B1WC run on orthorhombic Ba5Se2S2Te in Immm, no. 71 (remark: doubtful: it includes the strain energy of another functional's geometry) finished: ΔE_mix vs. Immm Ba5Se4Te and Immm Ba5S4Te = 9.028 meV atom⁻¹